r²SCAN+rVV10 predicts that SiH4 adsorbed on bare Co(0001) (coverage 1.19 per nm², reacted: split into SiH3 (on Co) and H (on Co), 1 Si-H bond opened) has a ΔE_c,nl on adsorption (nonlocal dispersion term) of -0.30 eV.